{"formula": "In5NAs3Sb", "sg": "R3m", "case": "(11-20) surface, 8.4 Å film", "xc": "HSE06", "remark": "doubtful: it includes the strain energy of another functional's geometry", "specific surface energy [J m⁻²]": 0.3}
{"formula": "AlY4Cl5 (010)", "sg": "C2/m", "case": "3.7 Å film", "xc": "PBEsol", "specific surface energy [J m⁻²]": 0.6}
{"formula": "BaV2O6", "sg": "C2/m", "case": "(010) surface, 3.7 Å film", "xc": "r²SCAN", "specific surface energy [J m⁻²]": 0.3}
{"formula": "V2Pt3", "sg": "I4/mmm", "case": "(110) surface, 7.6 Å film", "xc": "HSEsol", "remark": "doubtful: it includes the strain energy of another functional's geometry", "specific surface energy [J m⁻²]": 3.0}
{"formula": "SrAuP", "sg": "P213", "case": "(001) surface, 6.5 Å film", "xc": "HSE06", "specific surface energy [J m⁻²]": 0.7}
{"formula": "GaCu2RuSc4 (10-10)", "sg": "R-3m", "case": "3.9 Å film", "xc": "PET-OMAD-S (machine-learned potential)", "specific surface energy [J m⁻²]": 1.5}
{"formula": "VFeO4-IV (001)", "case": "9.5 Å film", "xc": "r²SCAN", "remark": "not the ground state; doubtful: it includes the strain energy of another functional's geometry", "specific surface energy [J m⁻²]": 1.0}
{"formula": "PdRb2F6 (111)", "sg": "Fm-3m", "case": "14.8 Å film", "xc": "BEEF-vdW", "remark": "doubtful: it includes the strain energy of another functional's geometry", "specific surface energy [J m⁻²]": 0.2}
{"formula": "InAu2Lu2 (100)", "sg": "P4/mbm", "case": "7.7 Å film", "xc": "rMS-RPBEl", "remark": "doubtful: it includes the strain energy of another functional's geometry", "specific surface energy [J m⁻²]": 1.3}
{"formula": "AuGa", "sg": "Pnma", "case": "(100) surface, 6.1 Å film", "xc": "PBEsol", "specific surface energy [J m⁻²]": 1.0}
{"formula": "HfMgAs2 (11-20)", "sg": "R-3m", "case": "5.7 Å film", "xc": "r2SCAN+D3(BJ)", "specific surface energy [J m⁻²]": 1.6}
{"formula": "Hf5Te4 (101)", "sg": "I4/m", "case": "10.5 Å film", "xc": "SOGGA", "remark": "doubtful: it includes the strain energy of another functional's geometry", "specific surface energy [J m⁻²]": 1.4}
{"formula": "Sr2AgAl", "sg": "P21/m", "case": "(100) surface, 11.9 Å film", "xc": "r²SCAN", "specific surface energy [J m⁻²]": 0.5}
{"formula": "Ir5WTi6 (010)", "sg": "Cmmm", "case": "6.4 Å film", "xc": "PET-OMat-S (machine-learned potential)", "specific surface energy [J m⁻²]": 1.9}
{"formula": "Ca3InGa", "sg": "Cmcm", "case": "(001) surface, 5.3 Å film", "xc": "HSEsol", "remark": "doubtful: it includes the strain energy of another functional's geometry", "specific surface energy [J m⁻²]": 0.7}
{"formula": "MgLiFrTe2 (100)", "sg": "I-4m2", "case": "6.9 Å film", "xc": "HSE06", "specific surface energy [J m⁻²]": 0.4}
{"formula": "IrV2C (11-20)", "sg": "P63/mmc", "case": "5.6 Å film", "xc": "PET-OMat-S (machine-learned potential)", "specific surface energy [J m⁻²]": 3.0}
{"formula": "Zn2SrGe2 (100)", "sg": "P4/nmm", "case": "4.3 Å film", "xc": "PET-OMat-S (machine-learned potential)", "specific surface energy [J m⁻²]": 0.6}
{"formula": "MoV2 (110)", "sg": "I4/mmm", "case": "10.6 Å film", "xc": "LDA", "remark": "doubtful: it includes the strain energy of another functional's geometry", "specific surface energy [J m⁻²]": 3.0}
{"formula": "PtV3N (100)", "sg": "C2/m", "case": "8.8 Å film", "xc": "PBEsol", "specific surface energy [J m⁻²]": 2.8}
{"formula": "Al5WTi6 (010)", "sg": "Cmmm", "case": "12.3 Å film", "xc": "SevenNet-0 (machine-learned potential)", "specific surface energy [J m⁻²]": 1.7}
{"formula": "NiSrF4 (010)", "sg": "Cmc21", "case": "7.2 Å film", "xc": "r²SCAN", "remark": "not the ground state", "specific surface energy [J m⁻²]": 0.4}
{"formula": "MoPtNi2", "sg": "I4/mmm", "case": "(100) surface, 5.6 Å film", "xc": "LDA", "remark": "doubtful: it includes the strain energy of another functional's geometry", "specific surface energy [J m⁻²]": 3.2}
{"formula": "YOs2Si2", "sg": "I4/mmm", "case": "(100) surface, 6.2 Å film", "xc": "vdW-DF3-opt1", "remark": "doubtful: it includes the strain energy of another functional's geometry", "specific surface energy [J m⁻²]": 2.6}
{"formula": "SnCoTi4 (101)", "sg": "P4/mcc", "case": "8.0 Å film", "xc": "PBEsol", "specific surface energy [J m⁻²]": 1.6}
{"formula": "Nb2Zr2C3 (001)", "sg": "C2/m", "case": "16.0 Å film", "xc": "PET-OMAD-S (machine-learned potential)", "specific surface energy [J m⁻²]": 2.1}
{"formula": "Al3FeLa3Si2 (10-10)", "sg": "P-62m", "case": "6.1 Å film", "xc": "r²SCAN", "specific surface energy [J m⁻²]": 1.0}
{"formula": "Au2RbPSe4 (010)", "sg": "I222", "case": "16.0 Å film", "xc": "LDA", "remark": "doubtful: it includes the strain energy of another functional's geometry", "specific surface energy [J m⁻²]": 0.2}
{"formula": "Ru6Pt", "sg": "C2/m", "case": "(100) surface, 8.8 Å film", "xc": "HSE06", "remark": "doubtful: it includes the strain energy of another functional's geometry", "specific surface energy [J m⁻²]": 2.9}
{"formula": "PtRhSr4 (001)", "sg": "C2/c", "case": "5.6 Å film", "xc": "PBEsol", "specific surface energy [J m⁻²]": 0.4}
{"formula": "In2Au8Ge (001)", "sg": "Immm", "case": "17.7 Å film", "xc": "PET-MAD-S 1.6 (machine-learned potential)", "specific surface energy [J m⁻²]": 0.9}
{"formula": "ZrW4Mo5", "sg": "P4/mmm", "case": "(101) surface, 6.2 Å film", "xc": "PBEsol", "specific surface energy [J m⁻²]": 3.6}